Formula & Symmetry & Case & Theory & Remark & E$_{rel}$ (q = -3, from the q = -2 geometry) [eV] \\
\hline
monoclinic HfO$_2$ & P2$_1$/c & tungsten-for-hafnium substitution ($\mathrm{W_{Hf}}$), net magnetization 2 μB (q = -2), 1 μB (q = -3), metastable geometry for q = -3 & r2SCAN meta-GGA & one charge is never the lowest (negative U); the same atoms are lower as another defect; one charge would lose its carrier to a band; from an extrapolated curve; such values missed their lab check & 1.01 \\